| compound | symmetry | case | method | remark | result |
|---|---|---|---|---|---|
| low-density a-InGaZnO4 model with ρ = 4.75 g·cm⁻³ | - | O atom (bonded to 1 In, 2 Ga and 1 Zn; 3.86 Å from the defect) at interstitial H (charge -1; as a hydroxyl; nearest metals Ga at 2.4 Å, In at 2.5 Å, In at 2.6 Å, In at 2.8 Å and Ga at 3.0 Å) | LAK on r²SCAN geometries | such values missed their lab check; a learned potential made the glass; it may ionize in a larger cell; metals trap two of the electrons, and in HSE06 such forms are almost never as stable as charge +1; the sign means little, as η is near 1 | ¹⁷O NMR quadrupolar coupling parameter C_Q -3.24 MHz |
| the gas-phase dissociative electron attachment e⁻ + GaMe2(NEt2) → GaMe2 + NEt2⁻ | - | - | r²SCAN-D4//ωB97X-D3(BJ) | not checked against measurements | Eth (thermochemical, 0 K) 2.53 eV |
| fragmentation of adsorbed Co(CO)2 into Co(CO) and CO adspecies on Si-terminated CoSi2(111) | - | - | harmonic transition-state theory on rev-vdW-DF2 | this method missed its lab check on barriers | log10 of the forward rate constant in s⁻¹ at 200 °C 12.1; log10 of the forward rate constant in s⁻¹ at 300 °C 12.2; log10 of the forward rate constant in s⁻¹ at 400 °C 12.3; log10 of the reverse reaction rate per site in s⁻¹ at unit coverages and 300 °C 8.6 |
| monoclinic zirconia | P21/c, monoclinic | fluorine–hydrogen defect pair (F_O–H_i), charge 0, on the O site with 3 Zr at 2.05 to 2.16 Å, atom: O with 4 Zr at 2.08 to 2.30 Å, 4.0 Å from the defect | HSE06 ΔSCF on r²SCAN geometries | such values missed their lab check | O 1s BE shift referenced to the same crystallographic site in the pristine host 0.24 eV; O 1s core-level binding energy shift relative to the average over O sites in the perfect crystal 0.49 eV |
| monoclinic (P21/c) Hf0.5Zr0.5O2 with Mg on 3.12% of the cation sites and compensating vacancies on 1.56% of the O sites | - | clamped to the polar phase's (111) plane at -2% biaxial strain, in its own lowest orientation, one quasi-random Zr16Hf15MgO63 cell | r²SCAN+rVV10 | the monoclinic phase is strongly distorted | mass density 7.808 g/cm^3; effective frequency of the polar lattice vibrations 304 cm⁻¹ |
| ZnSe (zinc selenide) | - | ruthenium dopant on a zinc site (Ru_Zn) | r²SCAN with HSE06 band edges | such peaks were too low in GaN | emission maximum assuming radiative electron capture by a center of charge +1 1.01 eV |
| gas-phase reaction La(nPr)3 → LaH(nPr)2 + propene | - | - | PBE0-D3(BJ) | not checked against measurements; the saddle lies below the separated products | one-step enthalpic barrier at 298 K 79.6 kJ mol⁻¹; one-step activation entropy at 298 K and 1 bar 5 J/(mol K) |
| Al0.67Sc0.33N (wurtzite), Ca content 2.08% and Ti content 2.08% of cation sites | - | zero stress, single Al30Sc16TiCaN48 SQS, monodomain state | DFT-HSE06 | not checked against measurements | piezoelectric stress constant e33 2.62 C m⁻²; piezoelectric stress constant e31 -0.68 C m⁻²; piezoelectric stress constant e15 -0.23 C m⁻²; substrate-clamped piezoelectric coefficient (e31,f) -2.46 C m⁻² |